r2SCAN meta-GGA run on Zr2NbPd9 (P4/mmm) finished: E_form = -0.64 eV/atom
r2SCAN meta-GGA run on AsP2BrO8 (C2/m) finished: E_form = -1.58 eV/atom
r2SCAN+rVV10 run on KCeRhS3 (P21/m) finished: E_form = -1.46 eV/atom
r2SCAN meta-GGA run on Nb5Cr4Fe (P4/mmm) finished: E_form = 0.14 eV/atom